Task: estimate the r²SCAN result for the (010) facet of CaMg₅Ga₂ (space group Immm, orthorhombic) (12.6 Å thick film).
Answer: surface energy 0.76 J/m^2

Task: estimate the HSE06 result for the (010) facet of MgSiPAs (space group Cc, monoclinic) (8.3 Å thick film).
Answer: surface energy 0.79 J/m^2

Task: estimate the vdW-DF result for the (100) facet of YBO₂Se (space group Cmc2₁, orthorhombic) (5.6 Å thick film) (remark: doubtful: it includes the strain energy of another functional's geometry).
Answer: surface energy 0.44 J/m^2

Task: estimate the PET-OMat-S (machine-learned potential) result for the (101̄1) facet of Hf₂S (space group P6₃/mmc, hexagonal) (11.2 Å thick film).
Answer: surface energy 1.63 J/m^2

Task: estimate the HSE06 result for the (101) facet of Ba₄SrZn₅ (space group P4/mmm, tetragonal) (11.6 Å thick film) (remark: doubtful: it includes the strain energy of another functional's geometry).
Answer: surface energy 0.58 J/m^2

Task: estimate the GGA-PBEsol result for the (112̄0) facet of IrZnIn₂ (space group P6₃/mmc, hexagonal) (11.1 Å thick film).
Answer: surface energy 1.11 J/m^2

Q: What does GGA-PBEsol give for the (001) facet of NiGe (space group P4/nmm, tetragonal) (19.2 Å thick film)?
A: The surface energy is 1.42 J/m^2.

Task: estimate the HSE06 result for the (112̄0) facet of Ru₂Co (space group P6̄m2, hexagonal) (4.0 Å thick film) (remark: doubtful: it includes the strain energy of another functional's geometry).
Answer: surface energy 2.58 J/m^2

Task: estimate the GGA-PBEsol result for the (111) surface of Sc2CrH6 (space group Fm-3m) (3.7 Å film).
Answer: surface energy 1.08 J/m^2

Task: estimate the PET-OMAD-S (machine-learned potential) result for the (100) facet of Pd₂Au₂Ag₃ (space group C2/m, monoclinic) (8.8 Å thick film).
Answer: surface energy 1.54 J/m^2

Task: estimate the GGA-PBEsol result for the (010) facet of AgCd₂GaSe₄ (space group Cm, monoclinic) (10.4 Å thick film).
Answer: surface energy 0.26 J/m^2

Task: estimate the LDA result for the (110) facet of VCr₈ (space group I4/mmm, tetragonal) (12.0 Å thick film) (remark: doubtful: it includes the strain energy of another functional's geometry).
Answer: surface energy 3.81 J/m^2

Q: What does PET-MAD-S 1.6 (machine-learned potential) give for the (112̄0) facet of SrCuAs (space group P6₃/mmc, hexagonal) (8.4 Å thick film)?
A: The surface energy is 0.97 J/m^2.

Q: What does HSE06 give for the (010) facet of MgZn₃SSe₃ (space group Cm, monoclinic) (4.0 Å thick film)?
A: The surface energy is 0.31 J/m^2.

Task: estimate the r2SCAN+SOC result for the (010) facet of YS₂ (space group C2/m, monoclinic) (6.4 Å thick film) (remark: doubtful: it includes the strain energy of another functional's geometry).
Answer: surface energy 0.81 J/m^2

Q: What does HISS+SOC give for the (010) facet of GaAl₂P₃ (space group Cmc2₁, orthorhombic) (10.0 Å thick film) (remark: doubtful: it includes the strain energy of another functional's geometry)?
A: The surface energy is 0.94 J/m^2.

Q: What does GGA-PBEsol give for the (100) surface of YMn4Si2 (space group Cmmm) (9.6 Å film)?
A: The surface energy is 2.72 J/m^2.

Q: What does MACE-MPA-0 (machine-learned potential) give for the (110) facet of B3 LiCl (15.4 Å thick film)?
A: The surface energy is 0.22 J/m^2.

Task: estimate the optPBE-vdW result for the (100) facet of In₂SeS (space group P2/m, monoclinic) (9.3 Å thick film) (remark: doubtful: it includes the strain energy of another functional's geometry).
Answer: surface energy 0.50 J/m^2

Q: What does N12 give for the (112̄0) facet of Mo₄C₃ (space group R3m, rhombohedral) (7.5 Å thick film) (remark: doubtful: it includes the strain energy of another functional's geometry)?
A: The surface energy is 2.92 J/m^2.

Q: What does r²SCAN give for the (001) facet of TaTi₂O₆ (space group P4₂/mnm, tetragonal) (17.9 Å thick film)?
A: The surface energy is 1.30 J/m^2.

Task: estimate the HSE06 result for the (001) facet of Sr₂IrN₂ (space group I4/mmm, tetragonal) (6.2 Å thick film) (remark: doubtful: it includes the strain energy of another functional's geometry).
Answer: surface energy 0.74 J/m^2

Task: estimate the HSE06 result for the (110) facet of InGaP₂ (space group Pmc2₁, orthorhombic) (10.3 Å thick film).
Answer: surface energy 0.62 J/m^2

Task: estimate the LDA result for the (110) facet of ScTi₄Rh₅ (space group P4/mmm, tetragonal) (8.4 Å thick film) (remark: doubtful: it includes the strain energy of another functional's geometry).
Answer: surface energy 2.31 J/m^2

Q: What does MS1 give for the (100) facet of TiCrN (space group P4/nmm, tetragonal) (7.3 Å thick film) (remark: doubtful: it includes the strain energy of another functional's geometry)?
A: The surface energy is 2.83 J/m^2.

Q: What does r²SCAN give for the (100) surface of MgHfZn (space group P4/nmm) (4.8 Å film)?
A: The surface energy is 1.47 J/m^2.

Q: What does PET-MAD-S 1.6 (machine-learned potential) give for the (112̄0) facet of MAX-phase Nb₂GaC (6.2 Å thick film)?
A: The surface energy is 2.50 J/m^2.

Task: estimate the PET-OMat-S (machine-learned potential) result for the (001) facet of Nb₃CN₂ (space group Immm, orthorhombic) (18.8 Å thick film).
Answer: surface energy 1.62 J/m^2

Task: estimate the vdW-DF2 result for the (100) facet of MnCu₄S₅ (space group I4̄, tetragonal) (4.0 Å thick film) (remark: doubtful: it includes the strain energy of another functional's geometry).
Answer: surface energy 0.57 J/m^2

Q: What does GGA-PBEsol give for the (001) surface of Ni4Au3 (space group I4/mmm) (12.1 Å film)?
A: The surface energy is 1.11 J/m^2.

Task: estimate the r²SCAN result for the (110) facet of Y₈IrZn₂ (space group C2/m, monoclinic) (14.5 Å thick film).
Answer: surface energy 1.07 J/m^2

Q: What does r²SCAN give for the (010) facet of Ag₂SiTe₃ (space group Cc, monoclinic) (6.6 Å thick film)?
A: The surface energy is 0.27 J/m^2.